DFT results

Formula	Space group	Case	Theory	Result
BaLu2O4	Pnma, orthorhombic	-	r2SCAN0	magnetic moment per atom 0.00 μB/atom
MgGa2S4	R-3m, rhombohedral	-	r2SCAN+rVV10	G 24 GPa; modulus of elasticity 62 GPa
CaMnSe2	R-3m, rhombohedral	-	r²SCAN	bulk modulus 61 GPa
SrTi2As2O	P4/mmm	-	PBEsol	bulk modulus 85 GPa
Ba2Ga6O11	Pnnm, orthorhombic	-	PBE0	theoretical energy band gap 5.29 eV
Ca2FeN2	C2/m	-	r²SCAN	G 45 GPa; modulus of elasticity 114 GPa
LaCu4Al	Cmmm, orthorhombic	-	r²SCAN	crystal density 7.17 g/cc; energy relative to competing phases -4 meV/atom; energy of cohesion 4.13 eV/atom; density of states at the Fermi level 0.48 per eV per atom
NiTeO4	P21/c	-	Boltzmann equation in the hybrid HSE06	κC/(κP + κC) at 300 K (phonon BTE, HSE06) 1.14 %; mode-averaged relative phonon linewidth ⟨Γ/ω⟩ (HSE06 + BTE, 300 K) 0.92 %
MnFe3Al4	P4/mmm, tetragonal	-	r²SCAN	bulk modulus 130 GPa
413 MAX phase AlTi4N3	-	double counting: following, bands: pbesol, kelvin: 600, wavelength: 5000	PBEsol+DMFT at 600 K with no U on the anions, paramagnetic, from the conductivity under 0.5 eV	DMFT plasma frequency from the optical conductivity below 0.5 eV 3.11 eV
PbGeTeO6	P312, trigonal	-	r²SCAN	E_form -1.44 eV/atom
Ag2MgSiS4	I-42m, tetragonal	-	strained cells' stresses (r2SCAN)	P-wave modulus M as provided to AMSET 88 GPa